Calculated properties

crystal & space group & experimental value & method & result \\
\hline
orthorhombic Sr$_2$SiSe$_4$ & Ama2 & - & r2SCAN+rVV10 & nearest neighbours (Si–Se) 2.28 Å; nearest neighbours (Sr–Se) 2.97 Å \\
orthorhombic BaRh$_2$O$_4$ & Pmmn & - & r2SCAN & mean Bader basin volume (Ba) 26.2 Å³; mean Bader basin volume (Rh) 12.3 Å³; mean Bader basin volume (O) 12.4 Å³ \\
monoclinic LaNi$_3$As$_2$ & C2/m & - & r2SCAN & permittivity at 633 nm (ε1) 1.5; permittivity at 633 nm (ε2) 16 \\
tetragonal Ag$_5$TeSe$_2$ & I4/mmm & - & r2SCAN+rVV10 & states at the Fermi level per eV per atom of its element (Ag 4d) 0.18; states at the Fermi level per eV per atom of its element (Te 5s) 0.008; states at the Fermi level per eV per atom of its element (Te 5p) 1.27; states at the Fermi level per eV per atom of its element (Se 4p) 0.83 \\
Y3Ru2Sn & P4/mmm & - & r2SCAN & absorption of a small sphere in water (400 to 700 nm) 16 μm²/μm³; absorption of a small sphere in water (700 to 1350 nm) 4.8 μm²/μm³ \\
hexagonal Zr$_6$FeSi$_2$ & P$\bar{6}$2m & - & r2SCAN & absorption of a small sphere in water (400 to 700 nm) 15 μm²/μm³; absorption of a small sphere in water (700 to 1350 nm) 5.2 μm²/μm³ \\
triclinic Li$_2$Fe$_2$TiO$_5$ & P1 & - & r2SCAN+U shifted to the HSE06 gap & refractive index at long wavelengths 2.25; electronic permittivity 5.08; refractive index at 589 nm 2.50; birefringence at long wavelengths 0.051; birefringence at 589 nm 0.098; onset of direct absorption at 1 per μm 2.37 eV \\
cubic Cr$_3$Pt & Pm$\bar{3}$n & - & r2SCAN & mean Bader basin volume (Cr) 11.4 Å³; mean Bader basin volume (Pt) 21.7 Å³ \\
Na2UI6 & R-3 & - & r2SCAN+rVV10 & electron mass (in the ab plane) 18 m_e \\
CePdSb2 & P4/nmm & - & r2SCAN & theoretical band gap with spin-orbit coupling 0.00 eV \\
γ-yttrium(III) hydride & P$\bar{3}$c1 & optical gap 2.63 eV (hexagonal) & GW (G0W0 from HSE06) & theoretical band gap 1.2 eV \\
Sr5PdPt & P21/m & - & r2SCAN & states at the Fermi level per eV per atom of its element (Sr 4d) 0.50; states at the Fermi level per eV per atom of its element (Pd 4d) 0.063; states at the Fermi level per eV per atom of its element (Pt 5d) 0.066 \\
rhombohedral CaAcAsTe & R3m & - & r2SCAN+rVV10 & formation energy -1.8 eV per atom \\
MgAg3 & I4/mmm & - & r2SCAN & states at the Fermi level 0.27 per eV per atom \\
Mg6VO8 & Fm-3m & - & r2SCAN+U & mean Bader charge (Mg) 1.75 e; mean Bader charge (V) 2.17 e; mean Bader charge (O) -1.58 e \\
U3NbSb5 & P63/mcm & - & r2SCAN+rVV10 & states at the Fermi level per eV per atom of its element (U 6d) 0.25; states at the Fermi level per eV per atom of its element (U 5f) 0.81; states at the Fermi level per eV per atom of its element (Nb 4d) 1.06; states at the Fermi level per eV per atom of its element (Sb 5s) 0.013; states at the Fermi level per eV per atom of its element (Sb 5p) 0.19 \\